First-principles data

PtNiGe in P6_3/mmc was studied in DFT-PBEsol, where its ΔHf equals -0.31 eV per atom.

La4MnOS6 in P6_3mc was studied in DFT-r2SCAN (remark: not the ground state), where its ΔHf equals -2.50 eV per atom.

GeBi3SbS7 in P3m1 was studied in rev-vdW-DF2, where its ΔHf equals -0.43 eV per atom.

In3PAsSb in P3m1 was studied in DFT (LDA), where its ΔHf equals -0.14 eV per atom.

Al3GaSb2As2 in Pmm2 was studied in DFT-PBEsol, where its ΔHf equals -0.22 eV per atom.

Within PBE+D3, Bi3SbSeTe5 in Cm (remark: doubtful: it includes the strain energy of another functional's geometry) is found to have a ΔHf of -0.23 eV per atom.

strontium zirconate in Cmcm was studied in MACE-MPA-0 (machine-learned potential), where its ΔHf equals -3.40 eV per atom. Experimentally, SrZrO3 (Pnma) has a formation enthalpy of -1778.2 kJ/mol (298 K).

Within DFT-PBEsol, Cu2AlGaO4 in P-3m1 is found to have a ΔHf of -1.74 eV per atom.

Ga2Al4NP5 in P3m1 was studied in DFT-PBEsol, where its ΔHf equals -0.45 eV per atom.

ZnCdV2O7 in C2/m (C2 ordering, 67% unlike pairs) was studied in WC (remark: doubtful: it includes the strain energy of another functional's geometry), where its ΔHf equals -1.97 eV per atom.

Within PET-OMAD-S+D3(BJ) (machine-learned potential), Sr2Br3I in P-6m2 is found to have a ΔHf of -2.07 eV per atom.

MgHgW2O8 in P2 was studied in DFT-PBE (remark: doubtful: it includes the strain energy of another functional's geometry), where its ΔHf equals -1.99 eV per atom.

Ge2BiGaTe5 in P3m1 was studied in DFT (LDA), where its ΔHf equals -0.14 eV per atom.

Within PET-MAD-S 1.6 (machine-learned potential), LiPt4Au2Cd in Pmmm is found to have a ΔHf of -0.19 eV per atom.

NaCo4Sb12 in Im-3 was studied in DFT-PBE, where its ΔHf equals -0.20 eV per atom.

Within MACE-MPA-0 (machine-learned potential), Ga2Al3Sb4As in Imm2 is found to have a ΔHf of -0.21 eV per atom.